First-principles data

crystal  space group  case  functional  result
Cu6AgCo  P4/mmm  Ni_Co, on 1 of 4 sublattice sites  PBEsol+DMFT  largest lasting moment of a d shell in the paramagnet 1.200 μB; largest instantaneous moment of a d shell 1.658 μB
ScFe4Ga  F-43m  neutral Fe vacancy, 24-atom cell  PBEsol+DMFT  largest lasting moment of a d shell in the paramagnet 1.564 μB; largest instantaneous moment of a d shell 2.270 μB
Al2Co3Ti2  R3m  -  PBEsol+DMFT  largest lasting moment of a d shell in the paramagnet 0.447 μB; largest instantaneous moment of a d shell 1.657 μB; mass enhancement of the quasiparticles 1.573
SnCo2Mn  Fm-3m  -  PBEsol+DMFT  largest lasting moment of a d shell in the paramagnet 3.516 μB; largest instantaneous moment of a d shell 3.672 μB
V6GeSb  Pm-3  Va_Ge (q = 0), simulation box of 32 atoms  PBEsol+DMFT  largest lasting moment of a d shell in the paramagnet 0.365 μB; largest instantaneous moment of a d shell 1.943 μB
RuSr2LiO6  Fm-3m  Vac_Li (q = 0), simulation box of 40 atoms  PBEsol+DMFT  largest lasting moment of a d shell in the paramagnet 0.322 μB; largest instantaneous moment of a d shell 1.726 μB
L10 FeNi  -  -  PBEsol+DMFT  largest lasting moment of a d shell in the paramagnet 2.234 μB; largest instantaneous moment of a d shell 2.586 μB
Heusler SnPd2Tb  -  (110) surface, 4.7 Å thick layer  PBEsol+DMFT  largest lasting moment of a d shell in the paramagnet 0.011 μB; largest instantaneous moment of a d shell 0.713 μB; mass enhancement of the quasiparticles 1.008
AlFe3Si2  P4/mmm  (110) surface, 3.9 Å thick layer  PBEsol+DMFT  largest lasting moment of a d shell in the paramagnet 1.394 μB; largest instantaneous moment of a d shell 2.087 μB; mass enhancement of the quasiparticles 3.045
L12 Pt3Co  -  Mn_Co, on 1 of 8 sublattice sites  PBEsol+DMFT  largest lasting moment of a d shell in the paramagnet 3.973 μB; largest instantaneous moment of a d shell 4.076 μB
AlFeRuTa  F-43m  Os_Fe, on 1 of 8 sublattice sites  PBEsol+DMFT  largest lasting moment of a d shell in the paramagnet 0.048 μB; largest instantaneous moment of a d shell 1.642 μB
RuZr6Te2  P31m  -  PBEsol+DMFT  largest lasting moment of a d shell in the paramagnet 0.056 μB; largest instantaneous moment of a d shell 1.518 μB
FeMn5Ge3  P63/mcm  Co_Mn (11-fold site), on 1 of 20 sublattice sites  PBEsol+DMFT  largest lasting moment of a d shell in the paramagnet 2.322 μB; largest instantaneous moment of a d shell 2.837 μB
FeRhCo2  I-4m2  -  PBEsol+DMFT  largest lasting moment of a d shell in the paramagnet 2.149 μB; largest instantaneous moment of a d shell 2.578 μB
AuFeLa3  C2/m  (010) surface, 3.8 Å thick layer  PBEsol+DMFT  largest lasting moment of a d shell in the paramagnet 0.077 μB; largest instantaneous moment of a d shell 1.690 μB; mass enhancement of the quasiparticles 1.038
Sc2Co3Pt  P63/mmc  -  PBEsol+DMFT  largest lasting moment of a d shell in the paramagnet 0.354 μB; largest instantaneous moment of a d shell 1.489 μB